First-principles data

Cd2InSbO6 (space group R3), +2.25% uniaxial strain along [0001], other dimensions held by r²SCAN+D3(BJ) -> theoretical direct gap Eg,dir 1.234 eV
C12H18Cd2Cl4N6Te2 (space group P-1) by r²SCAN+D4 -> theoretical direct gap Eg,dir 2.148 eV
Mn2CaO5 (space group Pmmn), uniaxial ε_[001] = +3%, ε⊥ = 0 by HSE06 -> theoretical direct gap Eg,dir 2.137 eV, maximum spin magnetic moment on a single atom 2.846 μ_B
Co4As4Te3Se (space group R3) by HSE06 -> theoretical direct gap Eg,dir 1.287 eV, hole eff. mass (directional harmonic avg.) 0.257 m₀
SnKCs2OF5 (space group I4mm), uniaxial [110] strain of -2.4% by r²SCAN+rVV10 -> theoretical direct gap Eg,dir 3.602 eV
Hg2Mg2SSe3 (space group R3m) by r²SCAN -> theoretical direct gap Eg,dir 0.417 eV
ZnPb2S2Se (space group Cmc21), biaxially strained by -0.5% in the (001) plane by GW (G0W0@r²SCAN) -> theoretical direct gap Eg,dir 2.119 eV
indium tantalate (space group Cmcm), biaxially strained by -0.8% in the (001) plane by r²SCAN -> theoretical direct gap Eg,dir 4.011 eV
CAl4Cl6O (space group R3m), at 1 gigapascals by GW (G0W0@HSE06) -> theoretical direct gap Eg,dir 4.652 eV
CO2 (space group Pa-3), at 3 GPa by evGW0@PBEsol -> theoretical direct gap Eg,dir 11.06 eV
CdHgZn3Se5 (space group R3m) by r²SCAN -> theoretical direct gap Eg,dir 0.617 eV
Al2Mg3S6 (space group R3) by HSE06 -> theoretical direct gap Eg,dir 4.139 eV, Hill-averaged shear modulus GH 20.69 GPa, modulus of elasticity (Hill average) 53.42 GPa, second-order elastic constant C11 68.38 GPa, second-order elastic constant C12 28.14 GPa, second-order elastic constant C13 27.54 GPa